{"compound": "Mg3MnN2O", "space_group": "P4/mmm", "method": "DFT (PBEsol)", "remark": "without LO-TO splitting", "top zone-centre optical mode [cm^-1]": 746}
{"compound": "PtPdGeSi", "space_group": "P4mm", "method": "DFT (PBEsol)", "remark": "without LO-TO splitting", "top zone-centre optical mode [cm^-1]": 329}
{"compound": "Al2Ti2O7", "space_group": "C2/m", "method": "MACE-MPA-0 (machine-learned potential)", "remark": "without LO-TO splitting", "top zone-centre optical mode [cm^-1]": 910}
{"compound": "La6Co2Pd", "space_group": "P-31m", "method": "DFT (PBEsol)", "remark": "without LO-TO splitting", "top zone-centre optical mode [cm^-1]": 152}